Computed values

Ge(110), with one H on each top Ge atom, etch step (*Ge)(*GeH)2GeF + F2(g) → (*Ge)(*GeH)GeF2 + *GeHF (F2 breaking the Ge-Ge chain bond), 1.36 nm² cell by r²SCAN+rVV10 (remark: the molecule's second half may instead land elsewhere or escape) -> ΔZPE of reaction, from isolated reactants to product 0.06 eV
Si(100)-(2×1), with one H on each dimer atom, etch step F2(g) → F (on a further Si and a further Si) + F (on the site's own Si), with the surface's Si-Si parted (the first reaction of F2 near the Si-Si dimer bond of (*Si)2(*SiH)SiH; biaxially strained by +2%), 1.23 nm² cell by r²SCAN+rVV10 -> ΔZPE of reaction, from isolated reactants to product 0.05 eV